Simulation summary

BaBi2HfO6 in R3, rhombohedral, +0.75% shear strain between [0001] and [1-100]
functional: GGA-PBEsol
remark: doubtful
hole mass (harmonic mean over directions): 1.774 m_e

HgTeSe2 in C2/m, monoclinic
functional: RPA@r2SCAN
remark: doubtful: it includes the strain energy of another functional's geometry
formation energy: -0.1 eV per atom